DFT results

DFT (r2SCAN) predicts that PuIr2 in Fd-3m, No. 227 has a max. atomic-sphere spin moment ms of 4.67 μB.
DFT (r2SCAN) predicts that Ba2AlRuO6 in R-3m, No. 166 has a max. atomic-sphere spin moment ms of 1.48 μB.
r2SCAN+rVV10 predicts that Cs2PaNpSe4 in P2/m has a max. atomic-sphere spin moment ms of 3.81 μB.
DFT (r2SCAN) predicts that V3PtC in Pm-3m, No. 221 has a max. atomic-sphere spin moment ms of 0.74 μB.
DFT (r2SCAN) gives LuCoSn in Pnma, No. 62 a max. atomic-sphere spin moment ms of 1.50 μB, a mean spin splitting ⟨ΔEs⟩ of the filled bands (topmost 1 eV) of 0.045 eV, an average spin splitting within 1 eV above the conduction band minimum of 0.060 eV, a highest degree of spin polarisation of an electric current of 6 % and an energy of the most stable non-altermagnetic spin configuration with respect to the most stable altermagnetic one of 1.8 meV per magnetic atom.
DFT (r2SCAN) predicts that Cs2RhU3O12 in R-3m has a max. atomic-sphere spin moment ms of 0.50 μB.
DFT (r2SCAN) predicts that Cr3C in Cmcm, No. 63 has a max. atomic-sphere spin moment ms of 1.81 μB.
DFT (r2SCAN) gives GdAgSi in P-62m, No. 189 a max. atomic-sphere spin moment ms of 7.09 μB.
r2SCAN+rVV10 predicts that Fe2VSe4 in Cm, No. 8 has a max. atomic-sphere spin moment ms of 2.99 μB.
DFT (r2SCAN) gives Sc3S in Cmcm a max. atomic-sphere spin moment ms of 0.19 μB.
r2SCAN+U gives alpha-NaFeO2 a max. atomic-sphere spin moment ms of 4.03 μB. In experiments on NaFeO2 (β, Pna21), the ordered moment is 4.2 μB (for Fe, 290 K).
DFT (r2SCAN) gives ZrCo2Ga3 in P6/mmm a max. atomic-sphere spin moment ms of 0.71 μB.
r2SCAN+rVV10 predicts that K3Sr2UTe6 in C2/m, No. 12 has a max. atomic-sphere spin moment ms of 1.70 μB.
r2SCAN+U+rVV10 gives CrH2F2 in C2/m, No. 12 a max. atomic-sphere spin moment ms of 3.11 μB.
r2SCAN+U predicts that K2MnP4O12 in Cc, No. 9 has a max. atomic-sphere spin moment ms of 4.25 μB, a mean spin splitting ⟨ΔEs⟩ of the filled bands (topmost 1 eV) of 0.004 eV, an average spin splitting within 1 eV above the conduction band minimum of 0.004 eV and an energy of the most stable non-altermagnetic spin configuration with respect to the most stable altermagnetic one of 0.0 meV per magnetic atom.
r2SCAN+U gives Na4Y3MoO8 in R-3m, No. 166 a max. atomic-sphere spin moment ms of 1.85 μB.
r2SCAN+U+rVV10 gives Rb2MnCl4 in I4/mmm, No. 139 a max. atomic-sphere spin moment ms of 4.45 μB. In the lab, Rb2MnCl4 (I4/mmm) shows an ordered moment of 4.4 μB (tetragonal, for Mn, 4.2 K).
DFT (r2SCAN) gives Ti5VGa2 in P-4m2, No. 115 a max. atomic-sphere spin moment ms of 1.51 μB.
DFT (r2SCAN) predicts that CrPd6Cu2 in C2/m, No. 12 has a max. atomic-sphere spin moment ms of 3.14 μB.
r2SCAN+U predicts that Mn3OF5 in Cmmm, No. 65 has a max. atomic-sphere spin moment ms of 4.25 μB.
r2SCAN+rVV10 gives VPS4 in C2/m a max. atomic-sphere spin moment ms of 1.64 μB.
r2SCAN+U+rVV10 predicts that KMgMnCl5 in C2/c, No. 15 has a max. atomic-sphere spin moment ms of 4.33 μB.
DFT (r2SCAN) gives V2Pd4Pt3 in C2/m, No. 12 a max. atomic-sphere spin moment ms of 1.29 μB.
DFT (r2SCAN) gives AgPtAsO6 in P-31c, No. 163 a max. atomic-sphere spin moment ms of 0.43 μB, a mean spin splitting ⟨ΔEs⟩ of the filled bands (topmost 1 eV) of 0.027 eV, an average spin splitting within 1 eV above the conduction band minimum of 0.021 eV, a highest degree of spin polarisation of an electric current of 0.0 % and an energy of the most stable non-altermagnetic spin configuration with respect to the most stable altermagnetic one of 13 meV per magnetic atom.